First-principles data

crystal & symmetry & functional & remark & electron effective mass [m_e] \\
\hline
LaCrF6 & Fm-3m & r²SCAN+rVV10 & doubtful & 1.95 \\